Calculated properties

HSE06 on r²SCAN geometries run on amorphous phase of InGaZnO₄ (3 K/ps quench), O atom (bonded to 2 In, 1 Ga and 1 Zn at 1.86 to 2.30 Å), pristine, quenched model 7 (remark: such values missed their lab check; a learned potential made the glass) finished: ¹⁷O QCC (C_Q) = -2.21 MHz